First-principles data

## C₃H₅N₅ in P2₁/c
r2SCAN+D3(BJ) results
minimum optical phonon frequency ω_min at the Γ point (imaginary modes negative): 28.32 cm-1

## YPd₂Al₃ in P6/mmm
PBEsol results
minimum optical phonon frequency ω_min at the Γ point (imaginary modes negative): 112.3 cm-1